Computed values

rev-vdW-DF2 predicts that the reaction CH2CCHCCH* + O* → CHCCHCCH* + OH* on Mo(110) (remark: this method missed its lab check) has an activation energy relative to the separately adsorbed reactants of 1.29 eV.
RPBE//rev-vdW-DF2 gives the reaction between adsorbed cyclo[C(C(CH2)(CH3))CHCHC(CH3)(O)CHCH] and adsorbed O that yields adsorbed cyclo[C(C(CH)(CH3))CHCHC(CH3)(O)CHCH] and OH on Ru(10-11) an activation energy relative to the separately adsorbed reactants of 1.60 eV.